compound	space group	theory	static dielectric constant κ	expt.
NaNbO3	R3m	r²SCAN+rVV10	62.9	NaNbO3 (Pbcm): static permittivity 209 (approximate value)
Na5CuO2S	P4/mmm	DFT-r2SCAN	8.0	-
Mg₄Na₃RbF₁₂	No. 63	DFT-r2SCAN	8.4	-
CrO₃ (chromic anhydride)	No. 63	r²SCAN+rVV10	7.4	-
Rb₂CsI₆Br	No. 8	r²SCAN+rVV10	10.3	-
CsXeF₇ (cesium heptafluoroxenate(VI))	No. 198	DFT-r2SCAN	6.6	-
MoO2Br2	Cc	r²SCAN+D4	7.1	-
beta-selenious anhydride	No. 26	r²SCAN+rVV10	10.1	-
Rb₂NaYB₂O₆	No. 164	DFT-HSE06	8.5	-
CaHfB₂O₆	No. 148	DFT-r2SCAN	10.7	-
SrLiIBr₂	No. 194	DFT-r2SCAN	11.6	-
Ca3Mg3Te2O12	R3	DFT-r2SCAN	12.0	-
YBr₄O₃Cl	No. 7	r²SCAN+rVV10	9.7	-
NaGeSbTe₃	No. 156	r²SCAN+rVV10	118.2	-
TlInSn2S4	C2/m	r²SCAN+rVV10	52.4	-
GeI₃F	No. 160	r²SCAN+rVV10	4.5	-